Computed values

monolayer SnS in the SnS-type structure, biaxial strain of -1%, optimized from a polar starting geometry by HSE06 on r2SCAN+rVV10 geometries (remark: not checked against measurements) → theoretical band gap 2.12 eV